Compound & Symmetry & Case & Theory & Energy of formation [eV] \\
\hline
W2SSe3 & P3m1 & neutral Se vacancy (site 1 of 3), 24-atom cell, from the pure elements & rVV10 & 2.73 \\